Computed values

LC-ωPBE-D3(BJ)/SMD//B3LYP-D4 gives the aqueous cleavage of the Si-N bond of SiF3-N(CH3)SiH3 (a cluster model of SiCN) by water (helped by H3PO4) (3 further explicit waters, etchant at 1 mol/L, an alternative to the lowest path found, associative path) (remark: this method missed its lab check; rough, as a constrained structure stands in for a saddle; ωB97M-V's Si-N barriers are far below those from measured etch rates) a Gibbs energy barrier at 25 °C (largest rise from the reactants or any minimum reached first) of 56.4 kJ/mol. PBEsol on r²SCAN+rVV10 geometries gives a free-standing (10-10) film of 10 cation layers cut from α (corundum, R-3c) Ga2O3 (indexed on a 5.0 × 5.0 × 13.4 Å cell, with 7 H2O taken up on each face per 67 Å² cell) (remark: not checked against measurements) an energy relative to the bulk β (C2/m) phase and free H2O at 0 K of -97.8 meV per cation and an energy of the crystal that it was cut from relative to the bulk β (C2/m) phase of 24.7 meV per cation.